r2SCAN gives interstitial C at the coincidence interface of Si-terminated NiSi2(111) with O-terminated α-quartz SiO2(0001) (site of lowest segregation energy, one solute atom per 0.88 nm², near-coincidence match of 7:4 surface cells, in-plane rotation 19.1°, misfit accommodated by straining SiO2 2.4% and 2.4%) (remark: an idealized interface, with no sites tried inside the SiO2; the partner has distorted) a shortest C–Si interatomic distance involving the solute of 1.78 angstrom, a shortest C–Ni interatomic distance involving the solute of 2.05 angstrom, an atoms-in-molecules (AIM) charge of the C solute atom of -2.48 e and a V_Voronoi of the C solute of 13.9 Å³. r2SCAN gives C substituting for Si at the coincidence interface of C54 TiSi2(001) with N-terminated wurtzite AlN(000-1) (most stable site, one solute atom per 0.79 nm², matched at 4:9 surface cells, rotated by 0.1°, AlN strained by 2.5% and 1.9%, with a the shortest axis and c the longest) (remark: an idealized interface, with no sites tried inside the AlN; a lower, rearranged form isn't counted) a shortest C–Si interatomic distance involving the solute of 1.94 angstrom, a shortest C–Ti interatomic distance involving the solute of 2.07 angstrom, an atoms-in-molecules (AIM) charge of the C solute atom of -1.93 e and a V_Voronoi of the C solute of 11.1 Å³.